With DFT-r2SCAN, we obtain for In3AuPd5 (P6_3/mcm) a states at the Fermi level per eV per atom of its element (Pd 4d) of 0.22, a states at the Fermi level per eV per atom of its element (Au 5d) of 0.11, a states at the Fermi level per eV per atom of its element (In 5s) of 0.058 and a states at the Fermi level per eV per atom of its element (In 5p) of 0.41.
With DFT-r2SCAN, we obtain for PtCa2Si3 (P6/mmm) a volume of 20.6 Å³/atom.